Computed values

We ran rev-vdW-DF2//r²SCAN+rVV10 on the reaction O-InMe2* + tBuOH → O-InMe(OtBu)* + CH4 (co-reactant's ligand exchange; following O-H* + InMe3 → O-InMe2* + CH4; the grafted In is bonded to one O and one OH of the surface) on α-cristobalite SiO2(101) with 4.9 single silanols per nm² (1.63 nm² cell) (remark: not checked against measurements) and found that its adsorption energy before reaction (negative if bound) is -0.96 eV, its reaction energy (from the separated reactants to the separated products) is -1.04 eV, its reaction energy (from the separated reactants to the adsorbed products, before desorption) is -1.19 eV and its desorption energy of the gaseous product is 0.15 eV.
We ran PBEsol ΔSCF on r²SCAN+rVV10 geometries on a C atom (in C4H12NSi; bonded to 3 H and N; one of 2 alike) of reacted SiMe2(NMe2)2 (split into C4H12NSi (on Ta), C2H5N (on Ta) and H (on Ta)) on bare Ta(110) slab (adsorbate coverage of 0.81 per nm²) (remark: its lab check passed, but had no case like this; other products may be lower) and found that its core-level C 1s binding energy (from the Fermi level, calibrated to one measured line) is 285.58 eV.
We ran PBEsol on a single magnesium atom on the (100) face of copper (no chemical reaction with the support) (remark: the same calculation in r2SCAN+rVV10 missed its lab check) and found that its binding energy against the free atom (positive if bound) is 1.97 eV.
We ran r²SCAN+rVV10 on Ruddlesden-Popper Sr5Ti4O13 with 2 La for Sr and 2 Sc for Ti in 2 formula units (lowest arrangement found, stress-free, space group P-1) (remark: not checked against measurements) and found that its effective coordination number of La is 8.5, its largest displacement of La from its ideal site is 0.03 Å, its mean bond length of Ti is 1.955 Å, its shortest bond of Ti is 1.922 Å, its effective coordination number of Ti is 5.9 and its largest displacement of Ti from its ideal site is 0.12 Å.
We ran r2SCAN on an extra He atom in amorphous WSi2 (in one cell, at the most stable site, with nearby atoms Si 2.55, Si 2.64, Si 2.68, Si 2.69, Si 2.71, Si 2.73, Si 2.75, W 2.96, W 3.39, W 3.41, W 3.44, W 3.45, W 3.55, W 3.61, W 3.76 Å away, without zero-point energy) (remark: not checked against measurements; a most stable site has a host atom moved to another place, and a lower one may have been missed; a learned potential made the glass) and found that its solution energy at the most stable site (per atom, from He gas) is 1.03 eV.
When the Ga_Al–Zr_Al complex in α-Al₂O₃ (lowest-energy structure taken separately for each charge) is calculated with DD-r²SCAN (remark: not checked against measurements), the relaxation volume (charge -1, Fermi level at the valence band top) is 21.5 Å³, the relaxation volume (charge -1, Fermi level at the conduction band bottom) is 13.5 Å³, the slope of the formation energy with tensile biaxial strain in the (001) plane (charge -1, Fermi level at the valence band top) is -773 meV/% and the slope of the formation energy with tensile strain under uniaxial stress along [100] (charge -1, Fermi level at the valence band top) is -273 meV/%.
We ran PBEsol on Ti_Mg + V_Mg co-doped rocksalt MgO (2 and 2 per 16 f.u.) (most stable ordering found, relaxed to zero stress, space group C2/m, pc axes ordered a ≤ b ≤ c, single domain at 0 K, clamped lattice) (remark: the same calculation in r2SCAN+rVV10 missed its lab check; r2SCAN+rVV10 misses the rise in permittivity seen in real (Be,Mg)O films) and found that its mean static permittivity is 16.5, its static permittivity along a is 17.1, its static permittivity along b is 19.9 and its static permittivity along c is 12.7.
We ran r²SCAN with a full core hole on an O atom (neighbours Ga at 1.86 Å (which has 5 O), Ga at 2.05 Å (5 O), In at 2.13 Å (5 O); 1.92 Å from the defect) at an O vacancy (charge +2; the missing O was bonded to 3 Ga; nearest metals Ga at 1.8 Å, Ga at 2.1 Å, Ga at 2.3 Å, In at 2.8 Å and Ga at 3.3 Å) in amorphous In-Ga-Zn-O (In:Ga:Zn = 1:4:1) (remark: such values missed their lab check; a learned potential made the glass; includes a lasting rearrangement of the glass) and found that its shift of the onset of the O K-edge absorption (relative to the same atom without the defect) is 0.57 eV and its shift of the centroid of the O K-edge absorption (relative to the same atom without the defect) is 0.23 eV.
When SiMe3(NMe2) adsorbed on GaN(10-10), with one OH on each top Ga and one H on each top N (molecular adsorbate, areal density 1.01 nm⁻²) is calculated with r²SCAN+rVV10, the shortest hydrogen bond (O-H···N, from the surface's H to the acceptor) is 1.83 Å, the largest change in Si-N bond length on adsorption is 0.024 Å, the largest change in C-N bond length on adsorption is 0.015 Å and the largest change in Si-C bond length on adsorption is -0.012 Å.
We ran HSE06 ΔSCF on a Si atom (bonded to 1 H at 1.44 Å and 3 O at 1.58 to 1.63 Å; bonded to the added H; 1.9 Å into the amorphous SiO2 from the interface) at an N vacancy with added 2 H (charge +1; 0.3 Å into the amorphous SiO2 from the interface) in a stack of SiO₂ on (1-100) GaN (remark: atoms' shifts narrowly missed their lab check; one small model of the interface; atoms move off their sites; a lower structure may be missing; the frozen core made Si's shifts 12% too large in test molecules) and found that its core-level Si 2p binding-energy shift (relative to the mean line inside the amorphous SiO2 without the defect) is -0.17 eV.
We ran PBEsol with a finer k-mesh on r²SCAN+rVV10 geometries on a short-circuited Ru(0001)/Hf₀.₅Zr₀.₅O₂(111)/Ru(0001) capacitor with a polar Pca2_1 film (6 cation planes thick, ordered alloy, hcp Ru strained to fit the film, abrupt single-domain model, polarization counted from cubic fluorite, with In in place of all the outermost cations and 1/2 O removed for each outermost cation at its top interface, at the top electrode) (remark: the same calculation in r2SCAN+rVV10 missed its lab check; includes any change in the interface's bonding) and found that its change in the electron barrier on polarization switching (pointing away from the electrode minus toward it) is -0.20 eV.
We ran LC-ωPBE-D3(BJ)/SMD//B3LYP-D4 on the wet-etch reaction in which aqueous OH⁻ breaks the Ge-Ge bond of germanium modeled as a Ge(OH)F₂-GeH₃ cluster (1 M etchant, 3 more waters treated explicitly, associative channel) (remark: this method missed its lab check; ωB97M-V's barriers for Ge and SiGe are far above those from measured etch rates) and found that its Gibbs energy barrier at 25 °C (largest rise from the reactants or any minimum reached first) is 139.0 kJ/mol and its log10 of the Eyring rate per bond in s⁻¹ (25 °C, 1 mol/L of etchant) is -11.6.